1. orthorhombic TiCuZnGa in Pmmm: r2SCAN+rVV10 V/N 14.1 Å³ per atom
2. tetragonal SrMgZnAl2 in I-4m2, in the unit cell of SrMgZnGa2: r2SCAN+D3(BJ) near-Fermi-level density of states (DOS, window half-width ≈ 0.2 eV) 0.393 states/eV per atom
3. monoclinic Au4Al in C2/m, in the unit cell of Zn4Al: HSE near-Fermi-level density of states (DOS, window half-width ≈ 0.2 eV) 0.226 states/eV per atom
4. hexagonal ScHAt2 in P63/mmc: r2SCAN+D3(BJ) ΔEf -1.13 eV atom⁻¹
5. tetragonal YCuOSe in P4/nmm, external pressure of 2.5 GPa: SevenNet-l3i5 (machine-learned potential) V/N 16.2 Å³ per atom
6. orthorhombic Mg2ZnO3 in Cmcm: HSE (remark: doubtful: it includes the strain energy of another functional's geometry) ΔEf -2.38 eV atom⁻¹
7. tetragonal ZrSnO4 in I-4m2: SCAN0 calculated Eg^dir 6.327 eV
8. tetragonal TiNi6Cd in P4/mmm: r²SCAN (remark: without LO-TO splitting) highest-frequency Γ mode without LO–TO splitting 282 cm⁻¹
9. cubic TiWMoIr in F-43m: PET-OMat-S (machine-learned potential) V/N 15.4 Å³ per atom
10. monoclinic MgBeO2 in Cm: PET-OMAD-S (machine-learned potential) compression modulus 137 GPa
11. orthorhombic LaCeIr2Ga6 in Amm2: GGA-PBEsol near-Fermi-level density of states (DOS, window half-width ≈ 0.2 eV) 0.957 states/eV per atom
12. orthorhombic caesium cyanide in Pmmn: GGA-PBEsol wavenumber of the lowest-lying optical phonon at the Brillouin zone centre (negative if imaginary) 11.81 cm⁻¹, relative permittivity εr (electronic contribution, averaged over directions) 2.193, n∞ (orientational average) 1.481
13. monoclinic CoAsO4 in C2/m, +1.2% (100) biaxial strain: rVV10 V/N 10.9 Å³ per atom
14. tetragonal Ba3HgN2O in P4/mmm: OFR2 (remark: doubtful: it includes the strain energy of another functional's geometry) ΔEf -1.10 eV atom⁻¹
15. tetragonal ordered Mg0.5Zn0.5Pd in P4/mmm: HSE12s near-Fermi-level density of states (DOS, window half-width ≈ 0.2 eV) 0.216 states/eV per atom, average Fermi velocity 10.46 10⁵ m/s
16. rhombohedral Pb2IrBiO6 in R-3: r²SCAN (remark: without LO-TO splitting) highest-frequency Γ mode without LO–TO splitting 633 cm⁻¹